DFT results

- TlBi2 (space group P6/mmm): r2SCAN+rVV10 bismuth electric field gradient (Vzz) -9.89 ×10²¹ V/m², Bi quadrupolar asymmetry parameter ηQ 0.00, modulus of the bismuth nuclear quadrupole coupling e²Qq/h 101 MHz, position of the highest-frequency peak in the bismuth NQR spectrum 16.8 MHz
- cubic Sr₃Au₄Al₄ (space group I4̄3m, cubic): r2SCAN meta-GGA volume per atom 23.4 Å³/atom